A vacancy of O next to a vacancy of O in α-Al2O3 (space group R-3c) (charge +1, spin 1/2, about Ci symmetry, nucleus: O with 4 Al at 1.84 to 1.98 Å, 1.84 Å from the atom with the most spin, mean of 2 alike) was studied in HSE06, where its principal ¹⁷O hyperfine value (smallest in size) equals -6.41 MHz, its principal ¹⁷O hyperfine value (middle in size) equals -6.45 MHz, its principal ¹⁷O hyperfine value (largest in size) equals -12.5 MHz and its core-polarization part of the isotropic ¹⁷O hyperfine coupling equals 1.39 MHz.
An O atom (bonded to 2 In and 1 Ga; 2.73 Å from the defect) at interstitial H (charge -1; as H on metal; nearest metals Ga at 1.6 Å, In at 2.1 Å, Ga at 2.9 Å, Ga at 3.3 Å and Ga at 3.7 Å) in a-InGaZnO (In:Ga:Zn = 2:1:1) was studied in r2SCAN (remark: not checked against measurements; a learned potential made the glass; usually not the lowest form at this charge; includes a lasting rearrangement of the glass; without the cell's charged background, about 0.2 eV higher per unit of positive charge; with the core hole its sign may differ), where its initial-state O 1s binding-energy shift (relative to its element's mean in the defect-free film) equals 0.27 eV and its initial-state O 1s binding-energy shift (relative to the same atom without the defect) equals -0.11 eV.
The reaction O-SiH(NMe2)2* + NH3 → O-SiH(NH2)(NMe2)* + HNMe2 (co-reactant's ligand exchange; following O-H* + SiH(NMe2)3 → O-SiH(NMe2)2* + HNMe2; the grafted Si is bonded to one O of the surface) on hydroxylated α-cristobalite SiO2(101) with 4.9 single silanols per nm² (in-plane supercell area 1.63 nm²) was studied in r²SCAN+rVV10 (remark: this method missed its lab check on barriers; a higher saddle may lie on the way; the saddle covers only a later part of the step; the saddle may be that of another motion), where its activation barrier (from the adsorbed state) equals 0.72 eV, its transition-state energy (relative to the separated reactants) equals 0.02 eV, its reverse barrier (from the adsorbed products) equals 0.54 eV and its overall barrier (largest rise from any state to a later one, desorption included) equals 0.96 eV.
nitrogen-doped Si3Ge (P-4m2) containing 7.5×10²⁰ cm⁻³ of substitutional N_Ge (6.25% of that sublattice) (ordered alloy, periodic array of neutral dopants, at the undoped r2SCAN lattice, site symmetry m, no spin-orbit coupling) was studied in LAK on r²SCAN geometries (remark: not checked against measurements), where its calculated band gap of the undoped host equals 0.929 eV.
Within harmonic transition-state theory on rev-vdW-DF2, CH2CHCHCH2* → CH2CHCCH2* + H* on Rh(211) (remark: this method missed its lab check on barriers) is found to have a log10 of the forward rate constant in s⁻¹ (200 °C) of 3.7, a log10 of the forward rate constant in s⁻¹ (300 °C) of 5.2, a log10 of the forward rate constant in s⁻¹ (400 °C) of 6.3, a log10 of the backward rate constant in s⁻¹ (300 °C, per site at unit coverages) of 8.4 and a log10 of the reaction probability per collision from the gas (300 °C) of 0.0.
Within ωB97M-V//ωB97X-D3(BJ), the gas-phase reaction e + SiHFBrI → SiHBrI + F⁺ + 2e (remark: not checked against measurements) is found to have a thermochemical threshold energy at 0 K of 23.86 eV.
Within CCSD(T)//ωB97X-D3(BJ), the gas-phase DI channel e⁻ + MoBr5 → 2e⁻ + MoBr4⁺ + Br (remark: not checked against measurements; some of this molecule's thresholds have a large triples correction) is found to have a thermochemical threshold energy at 0 K of 9.64 eV.
a threefold-coordinated Si atom with one dangling bond and three C neighbours, near the interface between SiO2 and 4H-SiC(1-100) (Δz = 0.3 Å into 4H-SiC from interface 1) was studied in TASK (remark: one site in one model; shallow levels aren't counted), where its stable charge with the Fermi level at the VBM of 4H-SiC equals 1 e and its stable charge with the Fermi level at the CBM of 4H-SiC equals -1 e.
A Ga_B center in zinc blende BP (space group No. 216) (neutral defects, 1 × 10²⁰ cm⁻³, 300 K, RTA) was studied in r²SCAN + T-matrix and Boltzmann transport (remark: this method missed its lab check), where its phonon frequency (below which 50% of the heat is carried) equals 3.5 THz and its phonon mean free path (below which 50% of the heat is carried) equals 370 nm.
Within r²SCAN+rVV10, a P4mm BaTiO3(001) slab between two SrO-terminated SrRuO3(001) electrodes held at the same potential (17 cation layers, TiO2-terminated, -2.2% biaxial strain, cubic perovskite SrRuO3 strained to match the film, abrupt interfaces, single domain) (remark: not checked against measurements; sensitive to spin; a band edge is near the Fermi level in r2SCAN+rVV10, so carriers may spill into the film) is found to have an electric displacement field in the film's middle of 34.5 μC/cm².
Within PBEsol ΔSCF on r²SCAN+rVV10 geometries, a surface N atom (bonded to 4 Al; 0.1 Å below the adsorbate-free surface's top heavy atom) beside the adsorbed product of the step MoO2Cl2 → MoO2Cl* + Cl* on bare AlN(10-10) surface (coverage = 1.08/nm2) (remark: its lab check passed, but had no case like this; the product may have lower forms) is found to have a core-level N 1s binding energy (from the vacuum level of the adsorbate-free surface, calibrated to one measured line) of 401.19 eV and a core-level N 1s binding-energy shift (relative to the substrate's own line) of -0.17 eV.
Within harmonic transition-state theory on optB88-vdW//rev-vdW-DF2, the reaction SiF2I2(a) → SiF2I(a) + I(a) on PtSi(011), Si termination, b < a < c axis convention (remark: the same calculation in rev-vdW-DF2 missed its lab check on barriers; the barrier may be too low, as DFT didn't follow the whole path) is found to have a log10 of the forward rate constant in s⁻¹ (200 °C) of 10.6, a log10 of the forward rate constant in s⁻¹ (300 °C) of 11.0, a log10 of the forward rate constant in s⁻¹ (400 °C) of 11.4, a log10 of the backward rate constant in s⁻¹ (300 °C, per site at unit coverages) of -1.9 and a log10 of the reaction probability per collision from the gas (300 °C) of -1.1.